{"formula": "2H-NbSe₂", "case": "Ga_Nb defect, substitution level 1/8", "xc": "r2SCAN+rVV10", "substitution energy [eV]": 2.46}
{"formula": "HfSn₃S₃Se₅", "sg": "P3m1, no. 156", "case": "As_S defect (site 3 of 3), substitution level 1/9", "xc": "PET-OMat-S+D3(BJ) (machine-learned potential)", "substitution energy [eV]": 1.50}
{"formula": "In₂Al₅As₅Sb₂", "sg": "Cm, no. 8", "case": "Sn_In defect (site 2 of 2), substitution level 1/6", "xc": "DFT-PBEsol", "remark": "doubtful", "substitution energy [eV]": 0.85}
{"formula": "NaAsS₂", "sg": "Cc, no. 9", "case": "P_S defect (4-fold site), substitution level 1/16", "xc": "DFT-PBEsol", "substitution energy [eV]": 1.78}
{"formula": "chalcopyrite CdGeP₂", "case": "F_P defect, substitution level 1/16", "xc": "hybrid DFT (HSE06)", "remark": "doubtful: it includes the strain energy of another functional's geometry", "substitution energy [eV]": -1.05}
{"formula": "MoI₃", "sg": "Pmmn, no. 59", "case": "Te_I defect (site 2 of 4), substitution level 1/24", "xc": "hybrid DFT (HSE06)", "remark": "doubtful: it includes the strain energy of another functional's geometry", "substitution energy [eV]": 1.15}
{"formula": "TaMo₃Se₈", "sg": "Imm2, no. 44", "case": "Bi_Mo defect (site 2 of 2), substitution level 1/6", "xc": "rVV10", "substitution energy [eV]": 4.21}
{"formula": "Mo2GaC MAX phase", "sg": "P63/mmc", "case": "F substituting for C, 1 in 8", "xc": "PET-MAD-S 1.6 (machine-learned potential)", "substitution energy [eV]": 0.02}
{"formula": "Ti2RhSi2", "sg": "P4/mbm", "case": "As substituting for Si, 1 in 12", "xc": "r2SCAN+SOC", "remark": "doubtful: it includes the strain energy of another functional's geometry", "substitution energy [eV]": 0.32}
{"formula": "Y6SbP2Se3", "sg": "P-1", "case": "Cl substituting for P, 1 in 6", "xc": "vdW-DF-C09", "remark": "doubtful: it includes the strain energy of another functional's geometry", "substitution energy [eV]": 0.61}
{"formula": "WPt", "sg": "Amm2, no. 38", "case": "Ir_Pt defect (next to 4 Pt and 8 W), substitution level 1/18", "xc": "DFT-PBEsol", "substitution energy [eV]": 0.08}
{"formula": "face-centered cubic Pd", "case": "Zr_Pd defect, substitution level 1/27", "xc": "PET-MAD-S 1.6 (machine-learned potential)", "substitution energy [eV]": -4.18}